compound; space group; case; method; remark; specific surface energy [J/m²]
silver indium sulfide; Fd-3m, no. 227; (210) surface plane; DFT-r2SCAN; -; 0.43
VW3; Fm-3m; (111) surface; DFT-r2SCAN; -; 3.77
Se5S; C2/c, no. 15; (10-1) surface plane; r2SCAN+rVV10; -; 0.21
Bi4AsO4Te; Cmmm; (011) surface; DFT-r2SCAN; perhaps lowered by a distortion; 0.28
Ge3Te2Se; P-3m1, no. 164; (10-11) surface plane; r2SCAN+rVV10; perhaps lowered by a distortion; 0.37
CaSnTe2; C2/c; (110) surface; r2SCAN+rVV10; -; 0.42
Al2Zr2GeO12B2; C2, no. 5; (130) surface plane; DFT-r2SCAN; -; 1.27
Fe5CoB2; Pmmn; (112) surface; DFT-r2SCAN; -; 2.55
TiNb2; P-3m1; (01-13) surface; r2SCAN+rVV10; -; 2.48
FeOHF; R3m, no. 160; (10-11) surface plane; r2SCAN+rVV10; may be polar; 0.74
Li2Ag4Te3; P2/c; (100) surface; r2SCAN+D4; -; 0.29
LiNbO3-type lithium tantalate; -; (11-20) surface plane; DFT-r2SCAN; perhaps lowered by a distortion; 1.44